First-principles data

Al6 Mn1 Ni4 (Immm, no. 71) by r²SCAN => ρ_calc 5.32 g/cc, energy above the convex hull of competing phases 71 meV atom⁻¹, E_coh 4.47 eV atom⁻¹, DOS(E_F) 0.29 per eV per atom
CrIr2Ag (Pmma) by r²SCAN => formation enthalpy -0.1 eV atom⁻¹
Al1 Ba1 Hf1 (Pnma, no. 62) by r²SCAN => V/N 30 Å^3/atom
Fe2 Ir1 Mn1 O6 (Pna2₁, no. 33) by r2SCAN+U => V/N 11 Å^3/atom